Calculated properties

DFT-PBEsol gives intermetallic ZrRuRhGa in F-43m a density of states within about 0.2 eV of the Fermi level of 0.099 states/eV per atom, a shear modulus (Hill average) of 95.31 GPa, a Young's modulus (Hill average) of 248.4 GPa, an elastic constant C11 of 333.7 GPa, an elastic constant C12 of 148.9 GPa and an elastic constant C44 of 97.31 GPa.